DFT results

Compound & System & Functional & Remark & N–H bond length [angstrom] & N–Si bond length [angstrom] & Length of the N-Hf bond to the adsorbed species [angstrom] & H···acceptor distance of the hydrogen bond accepted from N [angstrom] & Donated H-bond length (H···N) [angstrom] \\
\hline
(0001)-oriented β-Si3N4 with surface concentrations of 6.0 × 10¹⁴ NH2/cm² and 6.0 × 10¹⁴ NH/cm² & surface N atom (bonded to H and Si, and to Hf of the adsorbate; accepting an H bond from N, donating an H bond to N; 0.1 Å above the adsorbate-free surface's top heavy atom) beside the adsorbed product of the step N-H* + Hf(MeCp)2Me(OMe) → N-Hf(MeCp)2(OMe)* + CH4, surface coverage 0.67 nm⁻² & r2SCAN+rVV10 & the product may have lower forms & 1.03 & 1.72 & 2.08 & 2.36 & 2.06 \\